PET-OMat-S (machine-learned potential) predicts that neutral In on the Cu site (In_Cu) in MgTiCu4In2 (P4/mmm, tetragonal) (32 atoms per supercell, pure elements as reference) has a formation energy of 1.26 eV.
PET-MAD-S 1.6 (machine-learned potential) predicts that a neutral interstitial N atom (N_i) in La3In3Ga (P-1, triclinic) (28 atoms per supercell, pure elements as reference) has a formation energy of -1.60 eV.
r²SCAN gives a neutral Ca monovacancy (V_Ca) in ordered Sr0.5Ca0.5Te2 (P4/nbm, tetragonal) (24 atoms per supercell, pure elements as reference) a formation energy of 4.41 eV.
PBEsol predicts that a neutral Nb-on-Fe antisite (next to 6 Fe, 4 Nb and 2 Y) in YNb3Fe8 (P3m1) (36-atom cell, from the pure elements) has a formation energy of 0.85 eV.
HSE06 predicts that neutral Y on the Ga site (Y_Ga) (next to 5 Ga) in YAuGa6 (P4/mmm, tetragonal) (32 atoms per supercell, pure elements as reference) (remark: doubtful: it includes the strain energy of another functional's geometry) has a formation energy of 0.33 eV.
HSE06 gives a neutral Ge monovacancy (V_Ge) (site 1 of 3) in La2Pt3InGe4 (P-4m2, tetragonal) (30 atoms per supercell, pure elements as reference) (remark: doubtful: it includes the strain energy of another functional's geometry) a formation energy of 1.66 eV.
PBEsol predicts that a neutral Rh monovacancy (V_Rh) in FeRh2S4 (I4_1/amd, tetragonal) (28 atoms per supercell, pure elements as reference) has a formation energy of 1.80 eV.
LDA gives a neutral Mg monovacancy (V_Mg) (site 3 of 3) in Mg3Cd3S2Te4 (P1, triclinic) (36 atoms per supercell, pure elements as reference) (remark: doubtful: it includes the strain energy of another functional's geometry) a formation energy of 4.23 eV.
r²SCAN predicts that a neutral Pt monovacancy (V_Pt) in Pt2Pd5Al (Pbam, orthorhombic) (32 atoms per supercell, pure elements as reference) has a formation energy of 1.39 eV.
optB86b-vdW gives a neutral In monovacancy (V_In) in ordered In0.5Ga0.5BN2 (I-42m, tetragonal) (32 atoms per supercell, pure elements as reference) (remark: doubtful: it includes the strain energy of another functional's geometry) a formation energy of 3.10 eV.
SevenNet-l3i5 (machine-learned potential) gives a neutral H interstitial in ScNi6P4 (P-6m2) (33-atom cell, from the pure elements) a formation energy of 0.93 eV.
r²SCAN predicts that a neutral Bi interstitial in ZnBi2O6 (P-31m) (27-atom cell, from the pure elements) (remark: doubtful: the cells may differ in a second way, such as a distortion that only some of them made, so their differences needn't come from the stated change) has a formation energy of -3.16 eV.